DFT results

Q: What does r2SCAN give for trigonal Tb2ZnTl3 in P3m1, trigonal?
A: The volumetric mass density is 11.00 g/cm^3, the formation energy with respect to competing phases is 62 meV/atom and the total density of states (TDOS) at E_F is 0.51 per eV per atom.

Task: estimate the r2SCAN result for CsY(SO3)2 in Pa-3.
Answer: volumetric mass density 3.92 g/cm^3, formation energy with respect to competing phases 104 meV/atom and cohesive energy E_c 4.95 eV per atom

Q: What does r²SCAN+rVV10 give for monoclinic TlVOF4 in P21/c, monoclinic?
A: The volumetric mass density is 5.60 g/cm^3, the formation energy with respect to competing phases is -68 meV/atom and the cohesive energy E_c is 4.69 eV per atom.

Q: What does r2SCAN give for Sc2Ir6P in Fm-3m?
A: The volumetric mass density is 15.19 g/cm^3, the formation energy with respect to competing phases is 40 meV/atom, the cohesive energy E_c is 6.77 eV per atom and the total density of states (TDOS) at E_F is 0.42 per eV per atom.

Q: What does PBE give for rhombohedral Mg2BiI in R-3m, rhombohedral?
A: The volumetric mass density is 4.30 g/cm^3, the formation energy with respect to competing phases is 104 meV/atom and the cohesive energy E_c is 2.15 eV per atom.

Task: estimate the r²SCAN+rVV10 result for tetragonal NaGaTe2 in I-42d, tetragonal.
Answer: volumetric mass density 4.39 g/cm^3, formation energy with respect to competing phases 19 meV/atom and cohesive energy E_c 2.98 eV per atom

Task: estimate the PBE result for trigonal Y4SnCN2 in P3m1, trigonal.
Answer: volumetric mass density 5.75 g/cm^3, formation energy with respect to competing phases 72 meV/atom, cohesive energy E_c 5.88 eV per atom and total density of states (TDOS) at E_F 0.24 per eV per atom

Task: estimate the r2SCAN result for trigonal Ta2BS2 in P-3m1, trigonal.
Answer: volumetric mass density 8.47 g/cm^3, formation energy with respect to competing phases 45 meV/atom, cohesive energy E_c 6.66 eV per atom and total density of states (TDOS) at E_F 0.26 per eV per atom

Q: What does r2SCAN give for monoclinic Tl2TeO4 in C2/c, monoclinic?
A: The volumetric mass density is 8.08 g/cm^3, the formation energy with respect to competing phases is -34 meV/atom and the cohesive energy E_c is 3.55 eV per atom.
Experiment gives Tl2TeO4 (phase not stated) a density of 6.75 g/cm³.

Q: What does r2SCAN give for cubic RbLiGeF6 in F-43m, cubic?
A: The volumetric mass density is 3.68 g/cm^3, the formation energy with respect to competing phases is 60 meV/atom and the cohesive energy E_c is 4.20 eV per atom.

Task: estimate the r²SCAN+rVV10 result for tetragonal Th2Al in I4/mcm, tetragonal.
Answer: volumetric mass density 9.76 g/cm^3, formation energy with respect to competing phases -1 meV/atom, cohesive energy E_c 5.73 eV per atom and total density of states (TDOS) at E_F 0.97 per eV per atom
Measurements on Th2Al (I4/mcm) find a density of 9.67 g/cm³ (tetragonal, theoretical density).

Q: What does r2SCAN give for cubic LiMgPt in F-43m, cubic?
A: The volumetric mass density is 6.71 g/cm^3, the formation energy with respect to competing phases is 250 meV/atom, the cohesive energy E_c is 3.42 eV per atom and the total density of states (TDOS) at E_F is 0.48 per eV per atom.